Simulation summary

HfTa₃C₄ [No. 221], biaxial ε_∥ = +1%, (111) plane; PBEsol; average DOS within approximately ±0.2 eV of the Fermi level 0.289 states/eV per atom
ZrVN2 [P-3m1]; SevenNet-l3i5 (machine-learned potential); lowest optical-branch frequency at the BZ center (negative for an imaginary mode) 132.9 1/cm
TiTa2NbC4 [C2/m]; PBEsol; volume per atom 10.7 Å³ per atom
ordered Ga₀.₇₅Al₀.₂₅N [No. 8], [001] axis strained uniaxially by +3%; PBEsol; a 11.68 Å; lattice parameter b 3.137 Å; lattice constant c 5.641 Å; calculated density 5.362 g/cm3; average nearest-neighbor distance 1.930 Å; minimum distance from Ga to its nearest neighbors 1.944 Å
GdNdRh₂Cd₂ [No. 62]; PBE+U; a 7.558 Å; lattice parameter b 4.079 Å; lattice constant c 17.22 Å
GdYBr6, sheet; PBE; largest atomic spin magnetic moment 6.767 Bohr magnetons
LuNi₂Si₂ [No. 139]; SCAN; average DOS within approximately ±0.2 eV of the Fermi level 0.591 states/eV per atom
alpha-lithium metaborate, [001] axis strained uniaxially by -0.75%; SevenNet-l3i5 (machine-learned potential); energy relative to the unstrained structure 0.072 meV atom⁻¹; uniaxial normal stress (compression negative) -0.307 GPa